{"formula": "GaAlAs2", "sg": "P3m1", "case": "+0.5% biaxial strain in the (0001) plane", "xc": "DFT (PBEsol)", "lowest zone-center optical phonon frequency (negative if imaginary) [cm⁻¹]": 61.90, "orientation-averaged phonon thermal conductivity at 300 K [W m⁻¹ K⁻¹]": 33.79, "κ_ph(300 K) perpendicular to the c axis [W m⁻¹ K⁻¹]": 35.67, "κ_l,avg (300 K, no isotope scattering) [W m⁻¹ K⁻¹]": 34.23, "experimental value": "unstrained Al0.5Ga0.5As (alloy, F-43m): thermal conductivity = 11 W/(m K) (alloy)"}
{"formula": "L21 NbRu2Al", "case": "+0.5% isotropic strain within the (001) plane", "xc": "rev-vdW-DF2", "lowest zone-center optical phonon frequency (negative if imaginary) [cm⁻¹]": 197.7}
{"formula": "Sc2In3N5", "sg": "Imm2", "xc": "r2SCAN meta-GGA", "lowest zone-center optical phonon frequency (negative if imaginary) [cm⁻¹]": 79.42, "orientation-averaged phonon thermal conductivity at 300 K [W m⁻¹ K⁻¹]": 38.44, "κ_l,avg (300 K, no isotope scattering) [W m⁻¹ K⁻¹]": 38.59}
{"formula": "AlVO4", "sg": "F-43m", "xc": "DFT (PBEsol)", "lowest zone-center optical phonon frequency (negative if imaginary) [cm⁻¹]": 12.22}
{"formula": "LaRu2SiAs", "sg": "I4mm", "case": "+1% isotropic strain within the (001) plane", "xc": "r2SCAN meta-GGA", "lowest zone-center optical phonon frequency (negative if imaginary) [cm⁻¹]": 111.5}
{"formula": "In4Si3GeO14", "sg": "Pm", "xc": "r2SCAN meta-GGA", "lowest zone-center optical phonon frequency (negative if imaginary) [cm⁻¹]": 64.38, "⟨ε_∞⟩": 3.447, "directionally averaged long-wavelength refractive index": 1.857}
{"formula": "Zn2TiSe2S2", "sg": "Fmm2", "xc": "DFT (PBEsol)", "lowest zone-center optical phonon frequency (negative if imaginary) [cm⁻¹]": 63.07}
{"formula": "Cs2PbCl6", "sg": "P-3m1", "xc": "PET-OMat-S (machine-learned potential)", "lowest zone-center optical phonon frequency (negative if imaginary) [cm⁻¹]": 31.25}